Computed values

Compound & Case & Functional & Remark & Result \\
\hline
O-site vacancy in 1:1 Ga:Zn amorphous oxide (cation atomic ratio) & structure 7, 162 atoms per cell & HSE06 & a learned potential made the glass; not checked against measurements & percolation threshold energy for long-range hopping above the most stable site, charge state +2 1.82 eV \\
V_O in amorphous In-Ga-Zn-O (In:Ga:Zn = 3:1:1 at. ratio) & structure 3, 168 atoms per cell & HSE06 (relaxed in HSE06) & a learned potential made the glass; not checked against measurements; the highest saddle's energy is only estimated & percolation threshold energy for long-range hopping above the most stable site, charge state +2 1.48 eV \\
O-site vacancy in 2:1 In:Zn amorphous oxide (cation atomic ratio) & structure 7, 168 atoms per cell & r²SCAN & a learned potential made the glass; not checked against measurements; corrected for the glass's own relaxation & percolation threshold energy for long-range hopping above the most stable site, charge state +2 1.07 eV \\
O-vacancy defect in amorphous In$_{2}$O$_{3}$ & structure 3, 180 atoms per cell & r²SCAN & a learned potential made the glass; not checked against measurements & percolation threshold energy for long-range hopping above the most stable site, charge state +2 1.17 eV \\
interstitial H in amorphous In-Ga-Zn oxide (In:Ga:Zn = 3:2:1) & 174-atom sample no. 8 & HISS & a learned potential made the glass; the activation energy is too high, to judge by measurements & percolation threshold energy for long-range hopping above the most stable site, charge state +1 1.19 eV \\
O-vacancy defect in amorphous Ga$_{2}$O$_{3}$ & structure 6, 180 atoms per cell & r²SCAN & a learned potential made the glass; not checked against measurements; corrected for the glass's own relaxation & percolation threshold energy for long-range hopping above the most stable site, charge state +2 1.82 eV \\
V_O in amorphous In-Ga-Zn-O (In:Ga:Zn = 1:2:1 at. ratio) & structure 8, 171 atoms per cell & HSE06 & a learned potential made the glass; not checked against measurements; the highest saddle's energy is only estimated; corrected for the glass's own relaxation & percolation threshold energy for long-range hopping above the most stable site, charge state +2 1.34 eV \\
a-InGaZnO$_{4}$ with interstitial H & structure 3, 168 atoms per cell & HSE06 & a learned potential made the glass; the activation energy is too high, to judge by measurements & percolation threshold energy for long-range hopping above the most stable site, charge state +1 1.68 eV \\